Computed values

Formula & Space group & Method & Remark & Result & experimental value \\
\hline
W$_{3}$Si$_{4}$ & I4/mmm & PET-OMat-S (machine-learned potential) & - & lowest Γ-point phonon frequency excluding acoustic modes (imaginary reported as negative) 116.3 1/cm & - \\
ScIrZn$_{2}$ & I4/mmm & optB86b-vdW & doubtful: it includes the strain energy of another functional's geometry & ΔH$_{f}$ -0.56 eV per atom & - \\
RuSi$_{2}$ & P4/mmm & SevenNet-l3i5 (machine-learned potential) & - & ΔH$_{f}$ -0.42 eV per atom & RuSi2 (phase not stated): formation enthalpy = -16 kcal/mol (298 K) \\
Zr$_{2}$NiGe & P2$_{1}$/m & MACE-MPA-0 (machine-learned potential) & - & lowest Γ-point phonon frequency excluding acoustic modes (imaginary reported as negative) 83.85 1/cm & - \\